* ordered In₀.₅Al₀.₅N (I4̄2d, No. 122): DFT-LDA (remark: doubtful: it includes the strain energy of another functional's geometry) energy relative to the P3m1 structure -97.54 meV/atom
* Y₃ScO₆ (R3̄, No. 148): DFT (PBEsol) energy relative to the P3m1 structure -91.82 meV/atom
* ordered Mg₀.₇₅Zn₀.₂₅O (R3̄m, No. 166): DFT (PBEsol) (remark: doubtful: it includes the strain energy of another functional's geometry) energy relative to the P3m1 structure -72.65 meV/atom
* wurtzite ZnS (P6₃mc, No. 186): DFT (PBE) energy relative to the P3m1 structure 2.45 meV/atom